First-principles data

Calculations on 2H-WSe2 (P63/mmc) with a substitutional Sn_W density of 6.7×10²⁰ cm⁻³ (4.17% of the W sublattice) (bulk layered crystal, periodic array of neutral dopants, at the undoped r2SCAN+rVV10 lattice, site symmetry -6m2, no spin-orbit coupling) with r2SCAN on r2SCAN+rVV10 geometries (remark: not checked against measurements; another form is close in energy, and other methods may prefer it) yield a shift on doping of the fourth-lowest level into which the conduction band edge splits (minority spin) of 0.357 eV and a spectral weight of the fourth-lowest level into which the conduction band edge splits (minority spin) of 8 %.